r²SCAN+rVV10 gives Pm-3n Nb3Pt(111) on P-62m CaAgP(10-10) a shortest distance across the interface of 2.51 Å and an interface dipole potential of 0.401 eV.